{"compound": "reaction Ni(Me-amd)* → Ni(CH3NC(CH3)NCH2)* + H* on Al-terminated NiAl(100)", "system": "Me-amd: N,N'-dimethylacetamidinate", "method": "optB88-vdW//rev-vdW-DF2", "remark": "this method puts whole depositions too far uphill", "reaction energy at infinite separation of the adsorbed species [eV]": -0.19}
{"compound": "germanium (Ge)", "system": "substitutional vanadium atom, at the measured lattice, charge -1, spin 1, about Td symmetry, nucleus: Ge with 4 Ge at 2.44 to 2.45 Å, 4.02 Å from the atom with the most spin, mean of 12 alike", "method": "DD-PBE0 on HSE06 geometries", "net spin within the atom's Voronoi cell [electrons]": 0.001}
{"compound": "additional palladium atom in the amorphous Ru46W28N26 matrix", "system": "starting positions at the largest voids, after relaxation, mean over sites", "method": "DFT-r2SCAN", "remark": "a learned potential made the glass", "Bader charge of Pd at its equilibrium site [e]": -0.17, "Bader volume of Pd at its equilibrium site [Å³]": 16.2, "on-site magnetic moment of palladium in its relaxed configuration [μ_B]": 0, "d_min(Pd–X) at rest, X = any neighbouring atom [Å]": 2.26}
{"compound": "bixbyite In2O3", "space_group": "Ia-3", "system": "C on O's site next to Ga on In's site, charge +4, C1 symmetry, local vibrational mode: the 3rd highest of 3 found about its light atoms, mainly a stretch of Ga-C", "method": "DFT-r2SCAN", "remark": "its lab check passed, but had no case like this; the defect has a further local mode, which wasn't calculated", "ν_harm [cm⁻¹]": 805, "harmonic LVM frequency (defect carbon as ¹³C instead of ¹²C) [cm⁻¹]": 796}
{"compound": "interstitial H near the Al2O3/InP(001) interface, the InP being In-terminated", "system": "0.7 Å into the amorphous Al2O3 from interface 2, the lower cation-terminated (001) face of InP against Al2O3, bonded to 1 O at charge +1, bonded to 1 In at charge -1", "method": "TASK", "remark": "one site in one model; includes a wider rearrangement of the stack; its depth differs with its charge; the same calculation in HSE06 missed its lab check", "+1/-1 trap level above the InP valence band edge [eV]": 1.28}
{"compound": "SiO2-covered Si3N4", "system": "Si atom (bonded to 2 O at 1.62 to 1.63 Å, 1 N at 1.72 Å and 1 Si at 2.43 Å; 1.2 Å from the defect's centre; 0.2 Å into the amorphous Si3N4 from the interface) at an O vacancy (charge 0; 0.3 Å into the amorphous Si3N4 from the interface) in a stack", "method": "PBEsol ΔSCF on HSE06 geometries", "remark": "atoms' shifts narrowly missed their lab check; one small model of the interface; the frozen core made Si's shifts 12% too large in test molecules", "silicon 2p binding energy minus its average over the interior of the amorphous Si3N4 lacking the defect [eV]": 0.14, "Si 2p binding energy shift due to initial-state effects, relative to the line averaged over the interior of the amorphous Si3N4 before the defect is introduced [eV]": 0.06, "final-state contribution to the Si 2p core-level shift relative to the mean line inside defect-free amorphous Si3N4 [eV]": 0.08}
{"compound": "pristine Si0.5Ge0.5(100) with buckled dimers in a p(2×2) arrangement", "system": "O atom (in C5MoO5; bonded to C; one of 5 alike) of reacted Mo(CO)6 (split into C5MoO5 (on Ge and Si) and CO (on Si)), adsorption density 0.82 nm⁻²", "method": "r2SCAN ΔSCF on r2SCAN+rVV10 geometries", "remark": "not checked against measurements; one random arrangement of the alloy; other products may be lower; less sure, as electrons probably drifted into a level that the hole pulls down", "ΔEB(O 1s) vs. O bonded to C in gas-phase molybdenum hexacarbonyl [eV]": -1.88, "final-state (screening) part of the O 1s shift (relative to O bonded to C in gaseous hexacarbonylmolybdenum) [eV]": -1.81}
{"compound": "MoN", "space_group": "Pnma", "system": "K migration by the vacancy mechanism, on Mo's site, paired with a vacancy of Mo, axes b < c < a", "method": "PBEsol on r2SCAN geometries", "remark": "not checked against measurements; the perfect host can distort, which makes this less sure; a structure wasn't relaxed in its final electronic state", "vacancy–solute binding energy, positive for attraction [eV]": 0.64}